When La on Hf's site next to interstitial H in HfO2 (Pca21) (charge +1, spin 1/2, about C1 symmetry) is calculated with DD-PBE0 on HSE06 geometries (remark: a lower, rearranged state exists; the electron may be partly the host's own), the net spin on all the H atoms is 0.00 electrons, the net spin on all the Hf atoms is -0.02 electrons, the net spin on all the La atoms is 0.03 electrons and the net spin on all the O atoms is 0.99 electrons.